Ge in P3m1, #156
functional: r2SCAN
volumetric mass density: 5.28 g/cm³
formation energy with respect to competing phases: 87 meV per atom
cohesion energy: 3.79 eV/atom
N(EF): 0.21 per eV per atom
measured: Ge (Fd-3m): cohesive energy = 3.85 eV per atom (experimental); Ge (diamond, Fd-3m): density = 5.35 g/cm³ (293 K)